Computed values

CoNiW₂As₄ (space group P3̄m1, #164), using the CoNiW₂P₄ cell parameters by DFT (r2SCAN) => density of states N(E) averaged over approximately EF ± 0.2 eV 0.285 states/eV per atom
ZrCu₂Pb₂ (space group I4/mmm, #139), using the ZrCu₂Ge₂ cell parameters by DFT (r2SCAN) => density of states N(E) averaged over approximately EF ± 0.2 eV 0.333 states/eV per atom
SrSn₂ (space group I4₁/amd, #141) by DFT-PBEsol => density of states N(E) averaged over approximately EF ± 0.2 eV 0.455 states/eV per atom, polycrystalline shear modulus in the Voigt-Reuss-Hill approximation 12.59 GPa, Young's modulus E in the Hill approximation 34.01 GPa, C11 56.17 GPa, C12 23.61 GPa, C13 27.63 GPa
BaCaLa₂Cu (space group P4/mmm, #123) by LAK => density of states N(E) averaged over approximately EF ± 0.2 eV 1.342 states/eV per atom
V₆CN₂ (space group P3̄1m, #162) by HISS+SOC => density of states N(E) averaged over approximately EF ± 0.2 eV 0.291 states/eV per atom
Ta2NbB4 (space group Immm) by hybrid DFT (HSE06) => density of states N(E) averaged over approximately EF ± 0.2 eV 0.233 states/eV per atom
HfZrMoRh (space group F4̄3m, #216) by DFT-PBEsol => density of states N(E) averaged over approximately EF ± 0.2 eV 0.832 states/eV per atom, mean Fermi velocity ⟨vF⟩ 3.834 10⁵ m/s, polycrystalline shear modulus in the Voigt-Reuss-Hill approximation 78.44 GPa, Young's modulus E in the Hill approximation 205.7 GPa, C11 330.4 GPa, C12 106.6 GPa
CoNiCu (space group P3m1) by PBEsol+SOC => density of states N(E) averaged over approximately EF ± 0.2 eV 1.097 states/eV per atom, largest on-site spin moment 1.620 μB, highest atom-resolved orbital moment mL in absolute value 0.071 μB
W₅Ag (space group Cmmm, #65) by r²SCAN+D3(BJ)+SOC => density of states N(E) averaged over approximately EF ± 0.2 eV 0.690 states/eV per atom
Mg₄CuGa (space group I422, #97) by DFT (r2SCAN) => density of states N(E) averaged over approximately EF ± 0.2 eV 0.351 states/eV per atom
TaMo4 (space group I4/m) by r²SCAN+SOC => density of states N(E) averaged over approximately EF ± 0.2 eV 0.446 states/eV per atom
BaCdAg2Zn (space group F222) by BEEF-vdW => density of states N(E) averaged over approximately EF ± 0.2 eV 0.479 states/eV per atom